{"compound": "amorphous HfO2 with 6.7 OH/nm²", "system": "reaction [C6H6N]* + Ru(tmm)(CO)3 → [C6H6N]Ru(tmm)(CO)2* + CO (Ru(tmm)(CO)3 = tricarbonyl(trimethylenemethane)ruthenium) at a full inhibitor layer of aniline (bound by aniline + OH* → C6H6N* + H2O; 4.2 per nm²), less one molecule per cell,, 1.19 nm² cell, gas at 10 Pa", "method": "transition-state theory on rev-vdW-DF2//r2SCAN+rVV10", "remark": "not checked against measurements; from a constrained structure, not a true saddle; one patch of a glass that a learned potential made; with estimated vibrations", "log10 of the net rate per site in s⁻¹ at 150 °C, for this reaction in the absence of competing ones": -25.9, "log10 of the net rate per site in s⁻¹ at 250 °C, for this reaction in the absence of competing ones": -21.0, "log10 of the net rate per site in s⁻¹ at 350 °C, for this reaction in the absence of competing ones": -17.7}
{"compound": "β-Si3N4(0001) surface with 6.0 Cl atoms and 6.0 NH groups per nm²", "system": "reaction aniline → NHPh* + H* (by N-H scission, opening one of the surface's Si-N bonds), 1.50 nm² cell, gas at 10 Pa", "method": "transition-state theory on rev-vdW-DF2//r2SCAN+rVV10", "remark": "this method missed its lab check on sticking probabilities; a higher saddle may lie on the way; the product can fall back, so it assumes a further step that takes 1 s; with estimated vibrations", "log10 of the net rate per site in s⁻¹ at 150 °C, for this reaction in the absence of competing ones": -30.3, "log10 of the net rate per site in s⁻¹ at 250 °C, for this reaction in the absence of competing ones": -25.1, "log10 of the net rate per site in s⁻¹ at 350 °C, for this reaction in the absence of competing ones": -23.2, "log10 of the net rate per site in s⁻¹ at 450 °C, for this reaction in the absence of competing ones": -22.1}